Calculated properties

| formula | space group | system | theory | remark | result |
|---|---|---|---|---|---|
| PH3 adsorbed on α-cristobalite SiO2(101) with 2.4 OSiMe3 and 2.4 OH per nm² | - | coverage 0.61 per nm², intact | r2SCAN+rVV10 | one of several forms of this termination | net Bader charge on the adsorbate 0.04 e; vacuum level shift on adsorption -0.08 eV |
| Heusler MgNi₂In | - | after r2SCAN structural relaxation | LAK | - | ballistic conductance per area (across the (001) plane) 0.942 ×10¹⁵ S/m²; ballistic conductance per area (across the (110) plane) 0.977 ×10¹⁵ S/m²; ballistic conductance per area (across the (111) plane) 1.02 ×10¹⁵ S/m² |
| β-Si₃N₄(0001) with NH₂ and NH coverages of 6.0 and 6.0 nm⁻² | - | band of the bend of CH bonded to two C and Hf (the 5th highest in wavenumber of 5 such; 3 modes per cell) at the reacting site after the step N-H* + HfCp(NMe2)3 → N-Hf(C5H5)(NMe2)2* + HNMe2, cell covering 1.5 square nanometres | rev-vdW-DF2 | not checked against measurements; the product may have lower forms | infrared intensity (per cell, field normal to the surface) 23 km/mol |
| SiH₃OH on tetragonal WSi₂(112) with Si termination | - | - | RPBE//rev-vdW-DF2 | the same calculation in rev-vdW-DF2 missed its lab check | adsorption energy (negative if bound) 0.00 eV; formation energy (against H2O(g), SiH4(g) and H2(g)) -0.50 eV |
| amorphous In-Ga-Zn oxide (In:Ga:Zn = 1:2:1) | - | In atom (bonded to 6 O; 3.75 Å from the defect) at interstitial H (charge -1; as a hydroxyl; nearest metals Zn at 2.3 Å, Zn at 2.4 Å, Ga at 2.5 Å, In at 2.7 Å and In at 3.0 Å) | r²SCAN | such values missed their lab check, which had only other elements; a learned potential made the glass; metals trap two of the electrons, and in HSE06 such forms are almost never as stable as charge +1; the sign means little, as η is near 1 | quadrupole coupling C_Q of ¹¹⁵In 251 MHz; field-gradient asymmetry η 0.90 |
| bimolecular gas-phase abstraction step H + GaF₃ → GaF₂ + HF | - | - | ωB97X-D3(BJ) | - | activation entropy at 298 K and 1 bar (from separated reactants, doublet path) -85.1 J/(mol K); zero-point contribution to the activation enthalpy (from separated reactants, doublet path) 9.0 kJ/mol |
| the reaction TiHCl3* + H* → TiCl3* + H2* on Al-terminated Al3Ti(110) | - | - | harmonic transition-state theory on r2SCAN+rVV10//rev-vdW-DF2 | the same calculation in rev-vdW-DF2 missed its lab check on barriers; the saddle is only one stage's, and another may be higher; DFT didn't follow the whole path | log10 of the forward rate constant in s⁻¹ (200 °C, per site at unit coverages) 3.8; log10 of the forward rate constant in s⁻¹ (300 °C, per site at unit coverages) 5.5; log10 of the forward rate constant in s⁻¹ (400 °C, per site at unit coverages) 6.7 |
| yttrium palladium silicide (Y₃Pd₂Si₃) | Cmcm | structure optimized with r2SCAN, axes chosen so that c > b > a | HSE06 + Boltzmann transport with a constant mean free path | not checked against measurements | transverse orbital magnetoresistance Δρ/ρ (averaged over three axes, with field times mean free path at 100 T nm) 1.3 %; transverse orbital magnetoresistance Δρ/ρ (averaged over three axes, with field times mean free path at 1000 T nm) 31 %; longitudinal orbital magnetoresistance Δρ/ρ (averaged over three axes, with field times mean free path at 100 T nm) 0.57 %; longitudinal orbital magnetoresistance Δρ/ρ (averaged over three axes, with field times mean free path at 1000 T nm) 9.7 % |
| W/C/W sandwich with bcc (001) leads and an C coverage of 8.3 atoms/nm² | - | bottom layer named first, in-plane close-packed directions parallel | LAK + Landauer transport | the same calculation in r2SCAN missed its lab check on sharp joins of pure metals; an idealized interface | specific resistance 1.45 fΩ m²; mean electron reflection probability 53.0 %; Landauer conductance per area 0.3648 ×10¹⁵ S/m² |
| a free-standing (-101) film of 8 cation layers cut from monoclinic (P21/c) HfO2 | - | in-plane lattice relaxed, with areas as cut, bare | PBEsol on r2SCAN+rVV10 geometries | not checked against measurements | surface energy (mean of both faces) 1.4 J/m²; energy relative to the bulk monoclinic (P21/c) phase 382.0 meV per cation; magnitude of the difference between its faces' vacuum levels 0.00 eV |
| dissociative attachment process e + ReO₃H → O + ReO₂H⁻ in the gas phase | - | - | r2SCAN-D4//ωB97X-D3(BJ) | not checked against measurements | thermochemical threshold energy at 0 K 4.60 eV |
| a-InZnO (In:Zn = 1:3) | - | In atom (neighbours O at 2.09, 2.13, 2.14, 2.16 and 2.17 Å; nearest metal Zn at 3.05 Å; 5.27 Å from the defect) at an O vacancy (charge +1; the missing O was bonded to 2 In and 2 Zn; nearest metals In at 1.8 Å, Zn at 2.3 Å, In at 2.6 Å, Zn at 3.2 Å and Zn at 3.3 Å) | HSE06 on r2SCAN geometries | not checked against measurements; a learned potential made the glass; it may ionize in a larger cell; this method's Ga and In couplings were 30 to 70% too small in two measured radicals; the isotropic part lacks core polarization; this form is never the stable one in HSE06 | isotropic ¹¹⁵In hyperfine coupling 72.7 MHz; principal ¹¹⁵In hyperfine value (smallest in size) 70.6 MHz; principal ¹¹⁵In hyperfine value (middle in size) 70.8 MHz; principal ¹¹⁵In hyperfine value (largest in size) 76.8 MHz |
| a-GaZnO (Ga:Zn = 5:1) | - | metal atom (of those within 4 Å) whose 1s level changes most at an O vacancy (charge +2) | LAK on r2SCAN geometries | such values missed their lab check; a learned potential made the glass; some sites include a lasting rearrangement of the glass | size of the quadrupole coupling C_Q of ⁷¹Ga (mean over 7 sites where that is Ga) 32.2 MHz; size of the quadrupole coupling C_Q of ⁷¹Ga (lowest of 7 sites where that is Ga) 20.9 MHz; size of the quadrupole coupling C_Q of ⁷¹Ga (highest of 7 sites where that is Ga) 59.4 MHz; scatter (1σ) of the size of the quadrupole coupling C_Q of ⁷¹Ga (over 7 sites where that is Ga) 13.8 MHz |
| gaseous Ru(EtCp)Me(CO)⁻ | - | doublet, anion of: carbonyl(ethylcyclopentadienyl)(methyl)ruthenium | ωB97X-D3(BJ) | - | Hirshfeld spin population on the methyl ligand 0.04; Hirshfeld spin population on the carbonyl ligand 0.06 |
| heavily indium-doped ZnO (P63mc, 6.25% of the zinc replaced, 2.6×10²¹ dopant atoms/cm³) | - | without spin-orbit coupling, periodic arrangement of neutral dopant atoms, undoped bulk r2SCAN cell dimensions | HSE06 on r2SCAN geometries | not checked against measurements | Fermi level above the conduction band edge (undoped host with as many electrons in jellium) 1.854 eV |
| clean (0001) surface of ruthenium | - | reaction Hf(NMe2)4 → C8H23HfN4* + H* (by C-H scission; Hf(NMe2)4 = tetrakis(dimethylamido)hafnium) at a full inhibitor layer of ethanethiol (bound by EtSH → C2H5S* + ½ H2; 6.3 per nm²), less one molecule per cell,, cell footprint 1.57 nm² | r2SCAN+rVV10 | not checked against measurements | transition-state energy (relative to the separated reactants) 1.05 eV; activation barrier (from the adsorbed state) 1.71 eV; shift of the transition-state energy by the inhibitor (inhibited less uninhibited surface, each at its best site) 4.63 eV |